| Formula | Symmetry | Case | Theory | Calculated band gap [eV] |
|---|---|---|---|---|
| C6H10ClNO2 | P-1 | - | r2SCAN+D3(BJ) | 5.5 |
| Pd2CoNi4 | Imm2 | on the lattice of Fe2CoNi4 | r²SCAN | 0.0 |